PET-OMat-S+D3(BJ) (machine-learned potential) predicts that HgZnTe2 (P-4m2) (-0.75% uniaxial strain along [110]) has a minimum optical phonon frequency ω_min at the Γ point (imaginary modes negative) of 27.41 cm-1.
DFT (LDA) gives Sn2SSe (No. 123) (using the Cd2SSe cell parameters) a minimum optical phonon frequency ω_min at the Γ point (imaginary modes negative) of 47.21 cm-1.